Simulation summary

r2SCAN+rVV10 gives a freestanding (100)-oriented tetragonal HfO2 (P42/nmc) thin film with a thickness of 8 cation layers (indexed on a 3.6 × 3.6 × 5.2 Å cell, with 3 HF taken up on each face per 37 Å² cell) (remark: not checked against measurements; it may have no barrier to the lower form; rough, as the bare film leaves this phase; only metastable) an energy change from the bare film (per HF taken up, negative if favorable) of -1.818 eV. one-shot HSE06 on r2SCAN+rVV10 orbitals and geometries gives a free-standing (100) film of 8 cation layers cut from tetragonal (P42/nmc) ZrO2 (indexed on a 3.6 × 3.6 × 5.2 Å cell, with 1 × (3 O replaced by 2 N) on each face per 37 Å² cell) (remark: not checked against measurements; it may have no barrier to the lower form; rough, as the bare film leaves this phase; only metastable) an energy change from the bare film (per 3 O replaced by 2 N, taking up NH3 and giving off H2O, negative if favorable) of 4.564 eV. PBEsol on r2SCAN+rVV10 geometries predicts that a free-standing (001) film of 6 cation layers cut from polar orthorhombic (Pca21) Hf0.5Zr0.5O2 (polar axis c, Hf and Zr in alternate planes, with 1 × (O²⁻ added on the positive face and O²⁻ taken off on the negative face) per 26 Å² cell, faces named by its polarization as cut) (remark: not checked against measurements; the film left that phase as it relaxed, and what it became depends on the search; rough, as the bare film leaves this phase) has an energy change from the bare film (per pair of charges put on the faces, negative if favorable) of -0.457 eV.